First-principles data

compound; symmetry; functional; result
trigonal BaMg5Bi4; P-3m1; r²SCAN+rVV10; "√⟨u_c²⟩ of Ba at 298 K 0.113 Å; root mean square atomic displacement (Ba, ⊥ c, 298 K) 0.114 Å; √⟨u_c²⟩ of Mg at 298 K 0.135 Å; root mean square atomic displacement (Mg, ⊥ c, 298 K) 0.138 Å; √⟨u_c²⟩ of Bi at 298 K 0.109 Å; root mean square atomic displacement (Bi, ⊥ c, 298 K) 0.119 Å"
trigonal Ba2SrSi6O12N2; P-3; DFT-r2SCAN; "√⟨u_c²⟩ of O at 298 K 0.085 Å; root mean square atomic displacement (O, ⊥ c, 298 K) 0.093 Å; √⟨u_c²⟩ of N at 298 K 0.105 Å; root mean square atomic displacement (N, ⊥ c, 298 K) 0.065 Å"
rhombohedral MgCdO2; R-3m; DFT-r2SCAN; "√⟨u_c²⟩ of Mg at 298 K 0.071 Å; root mean square atomic displacement (Mg, ⊥ c, 298 K) 0.073 Å; √⟨u_c²⟩ of Cd at 298 K 0.069 Å; root mean square atomic displacement (Cd, ⊥ c, 298 K) 0.071 Å; √⟨u_c²⟩ of O at 298 K 0.074 Å; root mean square atomic displacement (O, ⊥ c, 298 K) 0.075 Å"
monoclinic LaCO; C2/m; DFT-r2SCAN; "r.m.s. amplitude of vibration of oxygen parallel to the a axis at 298 K 0.087 Å; root mean square displacement (RMSD) of O along the crystallographic b axis at 298 K 0.092 Å; √⟨u_c²⟩ of O at 298 K 0.095 Å"
Zn2PdO4; Imma; DFT-r2SCAN; "r.m.s. amplitude of vibration of zinc parallel to the a axis at 298 K 0.085 Å; root mean square displacement (RMSD) of Zn along the crystallographic b axis at 298 K 0.075 Å; √⟨u_c²⟩ of Zn at 298 K 0.082 Å; r.m.s. amplitude of vibration of palladium parallel to the a axis at 298 K 0.060 Å; root mean square displacement (RMSD) of Pd along the crystallographic b axis at 298 K 0.052 Å; √⟨u_c²⟩ of Pd at 298 K 0.057 Å"
orthorhombic gadolinium fluoride sulfate (Gd(SO4)F); Pnma; DFT-r2SCAN; "r.m.s. amplitude of vibration of oxygen parallel to the a axis at 298 K 0.114 Å; root mean square displacement (RMSD) of O along the crystallographic b axis at 298 K 0.134 Å; √⟨u_c²⟩ of O at 298 K 0.096 Å; r.m.s. amplitude of vibration of fluorine parallel to the a axis at 298 K 0.080 Å; root mean square displacement (RMSD) of F along the crystallographic b axis at 298 K 0.196 Å; √⟨u_c²⟩ of F at 298 K 0.103 Å"
monoclinic BaSb2S4; P21/c; r²SCAN+rVV10; "r.m.s. amplitude of vibration of barium parallel to the a axis at 298 K 0.114 Å; root mean square displacement (RMSD) of Ba along the crystallographic b axis at 298 K 0.122 Å; √⟨u_c²⟩ of Ba at 298 K 0.123 Å; r.m.s. amplitude of vibration of antimony parallel to the a axis at 298 K 0.119 Å; root mean square displacement (RMSD) of Sb along the crystallographic b axis at 298 K 0.116 Å; √⟨u_c²⟩ of Sb at 298 K 0.122 Å"
rhombohedral Ba3Bi(BO3)3; R-3; DFT-r2SCAN; "√⟨u_c²⟩ of Ba at 298 K 0.089 Å; root mean square atomic displacement (Ba, ⊥ c, 298 K) 0.098 Å; √⟨u_c²⟩ of Bi at 298 K 0.103 Å; root mean square atomic displacement (Bi, ⊥ c, 298 K) 0.083 Å; √⟨u_c²⟩ of B at 298 K 0.088 Å; root mean square atomic displacement (B, ⊥ c, 298 K) 0.099 Å"
Na5TaO5; C2/c; DFT-r2SCAN; "r.m.s. amplitude of vibration of sodium parallel to the a axis at 298 K 0.106 Å; root mean square displacement (RMSD) of Na along the crystallographic b axis at 298 K 0.118 Å; √⟨u_c²⟩ of Na at 298 K 0.104 Å; r.m.s. amplitude of vibration of tantalum parallel to the a axis at 298 K 0.069 Å; root mean square displacement (RMSD) of Ta along the crystallographic b axis at 298 K 0.074 Å; √⟨u_c²⟩ of Ta at 298 K 0.073 Å"
In2AlSb3; I-4m2; r²SCAN+rVV10; "√⟨u_c²⟩ of In at 298 K 0.121 Å; root mean square atomic displacement (In, ⊥ c, 298 K) 0.122 Å; √⟨u_c²⟩ of Al at 298 K 0.114 Å; root mean square atomic displacement (Al, ⊥ c, 298 K) 0.112 Å; √⟨u_c²⟩ of Sb at 298 K 0.110 Å; root mean square atomic displacement (Sb, ⊥ c, 298 K) 0.109 Å"
orthorhombic MgHfN2; Pnma; DFT-r2SCAN; "r.m.s. amplitude of vibration of nitrogen parallel to the a axis at 298 K 0.071 Å; root mean square displacement (RMSD) of N along the crystallographic b axis at 298 K 0.062 Å; √⟨u_c²⟩ of N at 298 K 0.071 Å"
orthorhombic BaCuV2O7; Pnma; DFT-r2SCAN; "r.m.s. amplitude of vibration of barium parallel to the a axis at 298 K 0.100 Å; root mean square displacement (RMSD) of Ba along the crystallographic b axis at 298 K 0.088 Å; √⟨u_c²⟩ of Ba at 298 K 0.091 Å; r.m.s. amplitude of vibration of copper parallel to the a axis at 298 K 0.097 Å; root mean square displacement (RMSD) of Cu along the crystallographic b axis at 298 K 0.070 Å; √⟨u_c²⟩ of Cu at 298 K 0.077 Å"